Computed values

Compound & Space group & Case & Theory & Remark & Result \\
\hline
Cu (copper) & Fm-3m & cleavage fracture on a (111) plane decorated with As_Cu substitutional defects, As in the uncleaved crystal, As areal density 4.52 nm⁻², i.e. 1 per 4 primitive 2D cells, uncharged cell, interlayer spacing 2.06 Å at the cut & DFT (r2SCAN) & - & QTAIM atomic charge q(As) -0.32 e; shortest arsenic-copper distance 2.527 Å; out-of-plane expansion at the sheet 0.13 Å \\
the gas-phase ion-pair formation e⁻ + AsOF3 → AsOF2⁺ + F⁻ + e⁻ & - & - & PBE0-D3(BJ)//ωB97X-D3(BJ) & not checked against measurements & 0 K thermochemical threshold energy 11.98 eV \\
alpha-quartz silicon(IV) oxide & P3221 & mercury-for-silicon substitution, most stable configuration of each charge state & hybrid DFT (HSE06) & a doubtful state; not checked against measurements & charge-state transition level (0/-) referenced to the VBM 3.19 eV \\
cubic Y2O3 & Ia-3 & interstitial Mo & DD-RSH-CAM & a lower state may be missing; less sure for a partly filled d or f shell; the host's gap may be too wide; this method missed its lab check & charge-state transition level (5+/4+) referenced to the VBM 1.73 eV; charge-state transition level (5+/4+) under the CBM 5.35 eV; charge-state transition level (4+/3+) referenced to the VBM 2.36 eV; charge-state transition level (4+/3+) under the CBM 4.72 eV; charge-state transition level (3+/2+) referenced to the VBM 4.16 eV; charge-state transition level (3+/2+) under the CBM 2.92 eV \\
the first intermediate in the aqueous cleavage of the Hf-O bond of Hf(OH)3-OZr(OH)3 (a cluster model of doped or mixed HfO2) by H3PO4 & - & 3 further explicit waters, etchant at 1 mol/L, a path on which the metal first binds the new group; at this point: with the bond whole and a new group other than water on the metal & B3LYP-D4/C-PCM & - & Hf–O(leaving group) distance 2.028 Å \\
short-circuited Mo(110)/Pca2_1-Hf0.5Zr0.5O2(001)/Mo(110) heterostructure & - & 8 cation planes thick, ordered alloy, bcc Mo strained to fit the film, abrupt single-domain model, polarization counted from cubic fluorite, with La in place of all the outermost cations and 1/2 O removed for each outermost cation at its top interface & r2SCAN+rVV10 & not checked against measurements; such voltages were far off in lab checks, mostly with the wrong sign & V_built-in (top-electrode minus bottom-electrode electron barrier, zero electric displacement) 0.38 V \\
a shorted capacitor of polar (Pca21) Hf0.5Zr0.5O2 (001) between O-ended IrO2(100) electrodes & - & 4 cation planes thick, ordered alloy, rutile IrO2 strained to fit the film, abrupt single-domain model, polarization counted from cubic fluorite, polarity named as it started, at the interface that the polarization points away from & r2SCAN+rVV10 & not checked against measurements; the film distorted out of its phase; the film reconstructed here & areal density of contacts between oxygen in the film and iridium in the electrode 7.6 per nm²; closest O(film)···Ir(electrode) contact 1.90 Å; ⟨d⟩ of O(film)–Ir(electrode) contacts 1.97 Å; areal density of contacts between hafnium in the film and oxygen in the electrode 6.3 per nm²; closest Hf(film)···O(electrode) contact 2.11 Å; ⟨d⟩ of Hf(film)–O(electrode) contacts 2.31 Å \\
TiSi2 (titanium disilicide) & Fddd & C54 phase, b < a < c, (011)[01-1] shear, all other stress components relaxed & DFT (r2SCAN) & - & ΔV/V0 at shear strain γ = 1.4% 0.1 %; ΔV/V0 at shear strain γ = 3.5% 0.4 %; ΔV/V0 at shear strain γ = 7% 0.9 %; ΔV/V0 at shear strain γ = 10.5% 1.7 %; ΔV/V0 at shear strain γ = 14% 2.7 %; ΔV/V0 at shear strain γ = 17.5% 3.9 % \\
GaN (gallium mononitride) & P63mc & WZ, [2-1-10] compression, other σij = 0 & DFT (r2SCAN) & - & smallest eigenvalue ρv² of the acoustic tensor under 10% compressive strain 42.5 GPa; smallest eigenvalue ρv² of the acoustic tensor under 14% compressive strain 12.1 GPa \\
monoclinic hafnium dioxide & - & vacancy–hydrogen complex (Vac_O–H_i), charge -2, spin 1/2, on the O site with 4 Hf at a mean 2.20 Å, about C1 symmetry, nucleus: H with 3 Hf at 1.96 to 2.49 Å and 1 O at 2.21 Å, part of the defect, 3.56 Å from the atom with the most spin & DD-PBE0 on HSE06 geometries & - & A_iso(¹H) 3.21 MHz; axial component b of the ¹H hyperfine tensor (with A∥ = a + 2b) 2.12 MHz; net spin within the atom's Voronoi cell 0.015 electrons \\
Si dangling bond (backed by three O) with added H near the interface of SiO2 on Si(111) & - & 4.8 Å into the a-SiO2 from interface 2 & DFT (r2SCAN) & one site in one model; shallow levels aren't counted; a lower structure may be missing & single stable charge state over the full range of EF in the Si gap 0.00 e \\
[TiF6]³⁻ dissolved in water & - & oct., spin mult. 2 & B3LYP-D4/C-PCM with no outer waters & - & shortest Ti–F bond distance 1.950 Å; max. Ti-F bond distance 2.035 Å \\
(0001)-oriented Re & - & - & RPBE & - & E_vac − EF 4.80 eV \\
La3Pd4Zn4 & Immm & r2SCAN structure, axes a < b < c & PBEsol + Boltzmann transport with a constant relaxation time & the same calculation in r2SCAN missed its lab check on Hall coefficients for a constant mean free path & 295 K ordinary Hall coeff. (low field, B along a, − for electrons, + for holes) -2.12 ×10⁻¹⁰ m³/C; ordinary Hall coefficient R0 at 295 K in a weak field parallel to b (negative for electron-like carriers) -0.106 ×10⁻¹⁰ m³/C; low-field ordinary Hall coefficient RH at 295 K for B ∥ c -0.899 ×10⁻¹⁰ m³/C; 295 K ordinary Hall coeff. (low field, avg. over directions, − for electrons, + for holes) -1.04 ×10⁻¹⁰ m³/C \\
Sc-doped wurtzite AlN with Sc on 25% of cation sites, filling adjacent (0001) planes one after another & - & relaxed lattice, Al36Sc12N48 simulation cell & DFT (r2SCAN) & the same calculation in r2SCAN+rVV10 missed its lab check & high-frequency dielectric constant perpendicular to the c axis 4.90; high-frequency dielectric constant parallel to the c axis 4.86 \\
Al(C2H5)3F* → Al(C2H5)3* + F* on the Al-terminated Al3Ta(110) surface & - & - & rev-vdW-DF2 & this method puts whole depositions too far uphill & surface reaction energy ΔE, each adsorbate in its own cell 0.08 eV \\